Computed values

Al12RuFe3 in #38 was studied in B1WC, where its median energy of the optical transitions equals 3.659 eV. Within DFT-r2SCAN, Sn4Ge6S2Te5Se3 in #6 (remark: doubtful: so small a gap may close between the k-points) is found to have a median energy of the optical transitions of 1.723 eV. AlGa5N5As in #143 was studied in TASK, where its median energy of the optical transitions equals 7.671 eV. Al2SeSTe in Cc was studied in mBJ, where its median energy of the optical transitions equals 6.286 eV. Sn2O3 (tin sesquioxide) in #148 was studied in MVS, where its median energy of the optical transitions equals 6.452 eV. Within B3PW91, SrPbCa2Zn2S6 in Amm2 is found to have a median energy of the optical transitions of 6.817 eV. SrSeV2O8 in C2/m was studied in DFT-PBEsol, where its median energy of the optical transitions equals 5.504 eV. Na5CsAs2 in #156 was studied in M11, where its median energy of the optical transitions equals 7.608 eV. SiGe3O8 in #81 was studied in DFT-PBEsol, where its median energy of the optical transitions equals 10.53 eV and its energy of mixing from SiO2 and GeO2 in the I-42d structure equals 8.952 meV/atom. wurtzite BeO in P63mc was studied in TASK, where its median energy of the optical transitions equals 17.29 eV. Within DFT-PBEsol, Bi2CaLi4 in #12 is found to have a median energy of the optical transitions of 2.876 eV. Within DFT-HSE06, ZnMg3CdO5 in #1 is found to have a median energy of the optical transitions of 10.13 eV. Within HSEsol, Ge6AsNO8F6 in R3 is found to have a median energy of the optical transitions of 8.263 eV. InTaO4 (indium tantalate) in #12 was studied in DFT-PBEsol, where its median energy of the optical transitions equals 7.353 eV. IrAsSe in P213 was studied in DFT-r2SCAN, where its median energy of the optical transitions equals 4.091 eV. AlAgNaBS4 in #5 was studied in DFT-PBEsol, where its median energy of the optical transitions equals 6.025 eV. Within DFT-PBEsol, Cr2CuCoO8 in #12 is found to have a median energy of the optical transitions of 1.510 eV. Within DFT-HSE06, Y2ZnGeN4 in #42 is found to have a median energy of the optical transitions of 6.908 eV. ZnSe (zinc selenide) in #136 was studied in DFT-HSE06, where its median energy of the optical transitions equals 6.622 eV. Within LC-ωPBE, ZrTiS4 in #15 is found to have a median energy of the optical transitions of 9.864 eV. Within DFT-HSE06, BiIr4Sb3Se4 in #146 is found to have a median energy of the optical transitions of 4.391 eV and an energy of mixing from IrBiSe and IrSbSe in the P213 structure of 4.601 meV/atom. Within DFT-r2SCAN, SnZn2GeN4 in #31 is found to have a median energy of the optical transitions of 6.979 eV. alpha-PbO2-type germanium dioxide was studied in HLE16, where its median energy of the optical transitions equals 10.76 eV. TiZrMg2O6 in #146 was studied in DFT-PBEsol, where its median energy of the optical transitions equals 7.239 eV and its energy of mixing from MgTiO3 and MgZrO3 in the R3c structure equals 11.94 meV/atom. Sn2Pb3STe4 in Imm2 was studied in DFT-HSE06, where its median energy of the optical transitions equals 2.286 eV. Within HSE06+D3, GaGeS3 in P-31m is found to have a median energy of the optical transitions of 6.558 eV. NaTeAsO5 in #2 was studied in DFT-HSE06, where its median energy of the optical transitions equals 9.899 eV. GaAgMg2S4 in #42 was studied in DFT-r2SCAN, where its median energy of the optical transitions equals 7.049 eV. B4As3P in #215 was studied in r2SCANh, where its median energy of the optical transitions equals 6.586 eV. Within DFT-r2SCAN, Sn2Ge3STe4 in #8 is found to have a median energy of the optical transitions of 1.639 eV. Ga2Al3InN6 in P1 was studied in GW (G₀W₀@HSE06), where its median energy of the optical transitions equals 9.691 eV. Within DFT-PBEsol, Zn8SeTe7 in Pmm2 is found to have a median energy of the optical transitions of 4.424 eV.